Simulation summary

## InGaZnO₄ quenched into the amorphous state at 3 K ps⁻¹, O atom (bonded to 1 Ga and 3 Zn; 3.76 Å from the defect) at an O vacancy (charge +2; the missing O was bonded to 1 In, 1 Ga and 1 Zn; nearest metals Ga at 2.2 Å, In at 2.3 Å, Zn at 2.3 Å, Zn at 2.7 Å and Zn at 3.2 Å)
r²SCAN results
remark: not checked against measurements; a learned potential made the glass; without the cell's charged background, about 0.2 eV higher per unit of positive charge; with the core hole its sign may differ
O 1s BE shift (initial state only) vs. mean O BE of the defect-free film: 0.29 eV
initial-state O 1s core-level shift (CLS) from the same atom's binding energy in the pristine structure: 0.09 eV